aluminum gallium oxide AlGaO3 [C2/c], -1.6% (001) biaxial strain by PET-OMAD-S (machine-learned potential) → mean atomic volume 10 Å³ per atom
lithium silver gold arsenide Li2AgAuAs4 [P1] by PET-MAD-S 1.6 (machine-learned potential) → mean atomic volume 21 Å³ per atom
YAu2Sn2 [P4/nmm] by DFT-r2SCAN (remark: without LO-TO splitting) → highest phonon wavenumber at q = 0 (without LO–TO splitting) 206 cm⁻¹
Ir-Ag-Zn compound Ir2AgZn5 [I4/mmm] by DFT (LDA) (remark: doubtful: it includes the strain energy of another functional's geometry) → E_form -0.1 eV atom⁻¹
C6H2Br2N2O [P212121], 3 GPa by rVV10 → electron effective mass 3.40 m_e
LaNbVSi2C [P4/mmm] by DFT-PBEsol → density of electronic states g(E) within roughly 0.4 eV on either side of the Fermi level 0.597 states/eV per atom
Cu-Pb compound Cu5Pb [C2/m] by DFT-PBEsol → density of electronic states g(E) within roughly 0.2 eV on either side of the Fermi level 0.300 states/eV per atom
Mn-Rh-Pt compound MnRh2Pt6 [C2/m] by HISS (remark: not the ground state) → calculated VBM–CBM gap 0.0 eV
chromium aluminum fluoride CrAlF6 [Fm-3m], with the lattice vectors of MoAlF6 by DFT-r2SCAN → maximum site-projected spin moment 2.854 μB
PtSeTe [P3m1] by rev-vdW-DF2 → a 3.941 Å, c lattice constant 15.12 Å, crystallographic density D_x 9.838 g/cm^3, average distance from each atom to its closest neighbor 2.631 Å
Zn2MnPN4 [Amm2] by DFT-PBEsol → elastic Debye temperature θ_D 611.3 K
strontium tin nickel fluoride SrSn2NiF8 [P2/m], with the lattice vectors of SrCo2NiF8 by DFT-PBEsol → total magnetic moment per atom 0.2 μB per atom
Nb2Pt3 [Immm] by DFT (LDA) → calculated VBM–CBM gap 0.0 eV
Zn2CdMg4STe6 [Cm] by DFT-HSE06 → calculated direct band gap 2.224 eV
Ti4Mn3Ru [Pmmm] by DFT-r2SCAN (remark: doubtful) → mean atomic volume 14 Å³ per atom
Pt-Ag compound Pt5Ag [P-62m] by SevenNet-l3i5 (machine-learned potential) → arithmetic mean of the Voigt and Reuss shear moduli 48.38 GPa, polycrystalline Young's modulus (Hill) 130.5 GPa, C11 180.0 GPa, C12 92.56 GPa, C13 127.4 GPa, C33 316.4 GPa